Calculated properties

WGeSi [#38] was studied in r2SCAN meta-GGA, where its d_max from Ge to its first coordination shell equals 2.718 Å.